First-principles data

compound; symmetry; case; functional; remark; A_iso(¹³C) [MHz]; b(¹³C) (where A∥ = a + 2b) [MHz]; spin density integrated over the atom's Voronoi cell [electrons]
carbon; Fd3̄m; vacancy complexed with a substitutional N atom, charge 0, spin 1/2, about Cs symmetry, nucleus: C with 3 C at 1.49 to 1.51 Å, 2.68 Å from the atom with the most spin; DD-PBE0 on HSE06 geometries; may be spin-contaminated; -158; -49.7; -0.475